{"compound": "MgHg3Se4", "space_group": "Pm", "method": "DFT-r2SCAN", "calculated density [g/cm³]": 6.793, "nearest-neighbor distance averaged over all atoms [angstrom]": 2.629, "a-axis length [angstrom]": 7.080, "lattice constant b [angstrom]": 4.348, "lattice constant c [angstrom]": 7.479, "conventional unit-cell parameter β [degrees]": 90.02}
{"compound": "Al4 Ir2 Mn1 Ni1", "space_group": "Cmmm, no. 65", "method": "DFT-PBEsol", "calculated density [g/cm³]": 9.863, "nearest-neighbor distance averaged over all atoms [angstrom]": 2.518, "a-axis length [angstrom]": 5.860, "lattice constant b [angstrom]": 11.77, "lattice constant c [angstrom]": 5.916, "mean distance d_avg of the 8 nearest atoms from the Ir site [angstrom]": 2.572}
{"compound": "Ge2 O6 Sn1 Zr1", "space_group": "Fm3̄m, no. 225", "method": "DFT-r2SCAN", "calculated density [g/cm³]": 5.607, "nearest-neighbor distance averaged over all atoms [angstrom]": 2.185, "a-axis length [angstrom]": 8.115, "mean distance d_avg of the 12 nearest atoms from the Ge site [angstrom]": 2.869}
{"compound": "PtSe2", "space_group": "Pa-3", "method": "PBE+D3(BJ)", "calculated density [g/cm³]": 10.03, "nearest-neighbor distance averaged over all atoms [angstrom]": 2.541, "a-axis length [angstrom]": 6.160, "minimum pair distance r_min around Pt sites [angstrom]": 2.541, "experimental value": "PtSe2 (P-3m1): density 9.53 g/cm³"}
{"compound": "Ag2 Al1 Pd1", "space_group": "F4̄3m, no. 216", "method": "DFT-PBEsol", "calculated density [g/cm³]": 9.370, "nearest-neighbor distance averaged over all atoms [angstrom]": 2.719, "a-axis length [angstrom]": 6.278, "mean distance d_avg of the 8 nearest atoms from the Ag site [angstrom]": 2.719}
{"compound": "CoPt2Si6", "space_group": "Immm", "method": "DFT-PBE", "calculated density [g/cm³]": 7.518, "nearest-neighbor distance averaged over all atoms [angstrom]": 2.373, "a-axis length [angstrom]": 3.949, "lattice constant b [angstrom]": 5.784, "lattice constant c [angstrom]": 11.94, "mean distance d_avg of the 8 nearest atoms from the Pt site [angstrom]": 2.512}
{"compound": "Cr1 Cs2 F6 Na1", "space_group": "Fm3̄m, no. 225", "method": "DFT-PBE", "calculated density [g/cm³]": 4.385, "nearest-neighbor distance averaged over all atoms [angstrom]": 2.242, "a-axis length [angstrom]": 8.832, "mean distance d_avg of the 12 nearest atoms from the Cs site [angstrom]": 3.133, "experimental value": "a = 8.706 Å (cubic elpasolite, high-pressure form)"}
{"compound": "B2 N3 Sc1", "space_group": "R32, no. 155", "method": "rVV10", "calculated density [g/cm³]": 2.717, "nearest-neighbor distance averaged over all atoms [angstrom]": 1.562, "a-axis length [angstrom]": 4.610, "lattice constant c [angstrom]": 21.64, "mean distance d_avg of the 3 nearest atoms from the Sc site [angstrom]": 1.942}
{"compound": "pyrite-type CdS₂", "space_group": "Pa3̄, no. 205", "method": "DFT-PBE", "calculated density [g/cm³]": 4.464, "nearest-neighbor distance averaged over all atoms [angstrom]": 2.303, "a-axis length [angstrom]": 6.404, "mean distance d_avg of the 6 nearest atoms from the Cd site [angstrom]": 2.736, "experimental value": "a = 6.303 Å (pyrite)"}
{"compound": "Ca1 Nb1 O2 S1", "space_group": "P4/mmm, no. 123", "method": "DFT (LDA)", "calculated density [g/cm³]": 4.312, "nearest-neighbor distance averaged over all atoms [angstrom]": 2.228, "a-axis length [angstrom]": 3.938, "lattice constant c [angstrom]": 4.892, "mean distance d_avg of the 12 nearest atoms from the Ca site [angstrom]": 3.022}
{"compound": "bcc indium", "method": "DFT-PBEsol", "calculated density [g/cm³]": 7.493, "nearest-neighbor distance averaged over all atoms [angstrom]": 3.209, "a-axis length [angstrom]": 3.706, "mean distance d_avg of the 8 nearest atoms from the In site [angstrom]": 3.209, "experimental value": "In (face-centred tetragonal, I4/mmm): density 7.31 g/cm³ (293 K)"}
{"compound": "Re3MoO12", "space_group": "P4/mmm", "method": "DFT-r2SCAN", "calculated density [g/cm³]": 6.551, "nearest-neighbor distance averaged over all atoms [angstrom]": 1.876, "a-axis length [angstrom]": 7.545, "lattice constant c [angstrom]": 3.769, "mean distance d_avg of the 6 nearest atoms from the Re site [angstrom]": 1.881}
{"compound": "gadolinium nitride (GdN)", "space_group": "Fm3̄m, no. 225", "system": "-3% (001) biaxial strain", "method": "DFT-PBEsol", "calculated density [g/cm³]": 9.966, "nearest-neighbor distance averaged over all atoms [angstrom]": 2.389, "min. N–1NN distance [angstrom]": 2.389, "maximum first-shell bond length around nitrogen [angstrom]": 2.501, "strain component in the direction normal to (001) [%]": 1.559, "experimental value": "unstrained GdN (NaCl type, Fm-3m): density 9.105 g/cm³"}
{"compound": "InHgH2O2", "space_group": "C2", "method": "DFT-PBEsol", "calculated density [g/cm³]": 7.420, "nearest-neighbor distance averaged over all atoms [angstrom]": 1.457, "lattice constant b [angstrom]": 6.618, "lattice constant c [angstrom]": 2.818, "conventional unit-cell parameter β [degrees]": 92.59, "mean distance d_avg of the 2 nearest atoms from the Hg site [angstrom]": 2.579}
{"compound": "O2 Rb1 Sb1", "space_group": "C2/c, no. 15", "method": "DFT-PBEsol", "calculated density [g/cm³]": 4.794, "nearest-neighbor distance averaged over all atoms [angstrom]": 2.190, "a-axis length [angstrom]": 7.971, "lattice constant b [angstrom]": 8.911, "lattice constant c [angstrom]": 5.603, "conventional unit-cell parameter β [degrees]": 123.6}
{"compound": "Ag6 Cl8 Zn1", "space_group": "Fm3̄m, no. 225", "method": "DFT-PBEsol", "calculated density [g/cm³]": 5.213, "nearest-neighbor distance averaged over all atoms [angstrom]": 2.597, "a-axis length [angstrom]": 10.83, "mean distance d_avg of the 6 nearest atoms from the Zn site [angstrom]": 2.472}